Simulation summary

[r²SCAN] cubic TiN (space group Fm-3m), Be diffusion via vacancies, N sublattice, paired with V_N, rich limits at the elemental references or the onset of spontaneous vacancy formation, other compounds not considered (remark: this method missed its lab check; diffusion in real samples may be far faster): Ti-rich activation energy for diffusion via equilibrium vacancies = 2.38 eV, N-rich activation energy for diffusion via equilibrium vacancies = 4.60 eV
[RPBE//rev-vdW-DF2] the reaction AlH3(N(CH3)3)* → AlH3* + N(CH3)3* on Al-terminated θ-CuAl2(001) precovered with 21.9 Cu per nm², 1.46 nm² cell (remark: the layer has a lower arrangement that the search missed; the surface itself rearranges; counts from the reactant's rearranged layer; the layer is metastable): Ea,app (from the gas-phase reactant) = -0.79 eV, transition-state energy relative to that on the clean surface, both referenced to the gas phase = -0.48 eV
[HSE06 ΔSCF on r²SCAN+rVV10 geometries] Ge(100)-(2×1) with one OH and one H coadsorbed on each dimer in a non-alternating arrangement along the row, Zr atom (in C6H18N3Zr; bonded to 3 N, and to O of the surface) of the adsorbed product of the step O-H* + Zr(NMe2)4 → O-Zr(NMe2)3* + HNMe2, at a coverage of 0.78/nm² (remark: its lab check passed, but had no case like this; its calibration, in a metal, may not carry over; the product may have lower forms; less sure for a transition metal in a compound): binding energy Eb of the zirconium 3d5/2 level with respect to the vacuum level of the surface without adsorbates (calibrated to one measured line) = 185.08 eV
[r²SCAN on HSE06 geometries] monoclinic ZrO2, F-N pair (F_O–N_O), charge -1, spin 1/2, on the O site with 4 Zr at a mean 2.21 Å and the O site with 3 Zr at a mean 2.09 Å, about C1 symmetry, nucleus: O with 4 Zr at 2.14 to 2.27 Å, 3.87 Å from the atom with the most spin (remark: in a test radical the isotropic part was over 25% off the all-electron value): isotropic hyperfine interaction with the oxygen-17 nucleus = -3.20 MHz, anisotropic ¹⁷O hyperfine coupling constant b (A∥ = a + 2b) = -3.28 MHz
[r²SCAN+rVV10//rev-vdW-DF2] reaction Ti(N(CH3)2)3(Cp)* → Ti(N(CH3)2)2(Cp)* + N(CH3)2* on Si/Ti-terminated C54-TiSi2(131) (axes a < b < c) (remark: this method puts whole depositions too far uphill; an adsorbate's ring lies on the surface, and has nearly left its metal): reaction energy at infinite separation of the adsorbed species = -2.31 eV
[a mean-field microkinetic model on rev-vdW-DF2 (worse than guessing on published processes)] thermal ALD of Cu on Cu(111) from [CuCl]3, then Al(CH3)3, doses: 10 Pa for 2 s then 100 Pa for 10 s, with 5 s purges (remark: this model missed its lab check; growth may be false or begin too cold, as the functionals may put it too far downhill; saturation is unsure, as dense layers rebuild the surface; self-limited growth, with solid C favoured): net Cu GPC at 100 °C = 5.3 atoms/nm², net Cu GPC at 200 °C = 3.0 atoms/nm², net Cu GPC at 300 °C = 12 atoms/nm²
[LAK on r²SCAN geometries] amorphous In-Ga mixed oxide with a molar In-to-Ga ratio of 1:1, Ga atom (bonded to 5 O; 2.64 Å from the defect) at an O vacancy (charge 0; the missing O was bonded to 2 In and 2 Ga; nearest metals Ga at 1.3 Å, In at 1.9 Å, In at 2.2 Å, Ga at 2.6 Å and Ga at 3.6 Å) (remark: such values missed their lab check; a learned potential made the glass): ⁷¹Ga quadrupole coupling constant (C_Q) = 22.8 MHz
[PBEsol on HSE06 geometries] β-Si3N4, Ge-Hf pair (Ge_Si–Hf_Si), charge -1, spin 1/2, about C1 symmetry, nucleus: Si with 4 N at 1.72 to 1.74 Å, 4.61 Å from the atom with the most spin (remark: this charge is never the stable one; the isotropic part lacks core polarization): isotropic HFCC of ²⁹Si = -74.2 MHz, ²⁹Si dipolar hyperfine coupling T (A∥ = a_iso + 2T) = -3.69 MHz
[ωB97X-D3(BJ)] gaseous ScEt2(NH2)⁺, doublet, cation of: amidodiethylscandium: ZPE = 4.068 eV
[ωB97M-V/C-PCM//B3LYP-D4] breaking of an edge Si-H bond in SiH-H by the NH2O⁻ anion in water, on a ten-atom silicon cage with H caps mimicking a (100) face, 3 additional explicit water molecules, 1 M etchant, associative mechanism (remark: this method missed its lab check; the change with temperature is unreliable): log₁₀(k_TST/s⁻¹) per bond (80 °C, [etchant] = 1 M) = 1.5
[G0W0@ωB97X-D3(BJ)//ωB97X-D3(BJ)] gaseous GeCl2I2, name: dichlorodiiodogermane: negative of the energy of occupied level 1 relative to vacuum, counted from the highest, degenerate levels grouped = 10.2 eV, negative of the energy of occupied level 2 relative to vacuum, counted from the highest, degenerate levels grouped = 10.4 eV, negative of the energy of occupied level 3 relative to vacuum, counted from the highest, degenerate levels grouped = 10.7 eV, negative of the energy of occupied level 4 relative to vacuum, counted from the highest, degenerate levels grouped = 11.4 eV, negative of the energy of occupied level 5 relative to vacuum, counted from the highest, degenerate levels grouped = 12.1 eV, negative of the energy of occupied level 6 relative to vacuum, counted from the highest, degenerate levels grouped = 12.4 eV
[r²SCAN] non-crystalline In–Ga–Zn oxide with [In]:[Ga]:[Zn] = 1:1:2, Zn atom (bonded to 4 O; 3.72 Å from the defect) at an O vacancy holding one H (charge -1; as H on metal; the missing O was bonded to 2 In and 2 Zn; nearest metals Zn at 1.9 Å, In at 2.1 Å, Zn at 2.7 Å, In at 3.0 Å and Ga at 3.2 Å) (remark: not checked against measurements; a learned potential made the glass; metals trap two of the electrons, and in HSE06 such forms are almost never as stable as charge +1; without the cell's charged background, about 0.2 eV higher per unit of positive charge; with the core hole its sign may differ): Zn 1s binding energy shift in the initial-state approximation, relative to the Zn mean in the pristine film = 0.45 eV, Zn 1s binding energy shift in the initial-state approximation, relative to the same atom without the defect = 0.04 eV
[r²SCAN with HSE06 band edges] HfZrO4 (space group P-1), W on the Hf site, atomically ordered alloy, growth limit most favourable to defect formation, tungsten and hafnium chemical potentials of 0 and -5.11 eV, respectively, measured from the elements (remark: not checked against measurements): formation energy (charge -4, Fermi level at VBM) = 21.35 eV
[r²SCAN with a full core hole] non-crystalline In–Ga–Zn oxide with [In]:[Ga]:[Zn] = 4:2:3, O atom (of a hydroxyl; neighbours In at 2.17 Å (which has 5 O), In at 2.32 Å (6 O), In at 2.34 Å (6 O); H at 0.974 Å; 0.97 Å from the defect) at interstitial H (charge +1; as a hydroxyl; nearest metals Zn at 2.4 Å, In at 2.4 Å, In at 2.7 Å, In at 2.8 Å and In at 3.0 Å), 1 eV smearing, energy calibration from the experimental ZnO peak position (remark: not checked against measurements; a learned potential made the glass): σ_peak (O K-edge absorption, 1st of 4 peaks) = 0.97 Mb, O K-edge XANES peak height (absolute cross section, 2nd of 4 peaks) = 1.28 Mb, O K-edge XANES peak cross-section (peak 3 of 4) = 0.70 Mb, peak absorption cross section σ_peak at the oxygen K edge (4th peak out of 4) = 0.38 Mb
[PBEsol ΔSCF on r²SCAN+rVV10 geometries] clean (-111) face of HfO2 in the monoclinic phase, O atom (bonded to C; one of 3 alike) of intact adsorbed dicobalt hexacarbonyl tert-butylacetylene, at a coverage of 0.76/nm² (remark: its lab check passed, but had no case like this; at best metastable, as a reacted form is lower; less sure, as electrons probably drifted into a level that the hole pulls down): binding energy Eb of the oxygen 1s level with respect to the vacuum level of the surface without adsorbates (calibrated to one measured line) = 538.19 eV, O 1s chemical shift referenced to the substrate's own O 1s line = 2.54 eV
[r²SCAN] amorphous In-Zn mixed oxide with a molar In-to-Zn ratio of 1:1, O atom (bonded to 2 In and 2 Zn; 3.16 Å from the defect) at interstitial H (charge -1; as a hydroxyl; nearest metals In at 2.2 Å, Zn at 2.3 Å, Zn at 2.3 Å, Zn at 2.5 Å and Zn at 2.8 Å) (remark: such values missed their lab check; a learned potential made the glass; it may ionize in a larger cell; metals trap two of the electrons, and in HSE06 such forms are almost never as stable as charge +1): ¹⁷O quadrupolar coupling constant C_Q = -2.25 MHz, electric-field-gradient (EFG) asymmetry η = 0.32